Simulation summary

Measurements on SiC (6H, P63mc) find a band gap of 3.02 eV (low temperature).
Task: estimate the vdW-DF-C09 result for SiC (Cm).
Answer: theoretical band gap 0.00 eV

Task: estimate the DFT (LDA) result for GeO6Si2 (C222) (remark: doubtful).
Answer: directionally averaged hole effective mass (harmonic mean) 3.889 m_e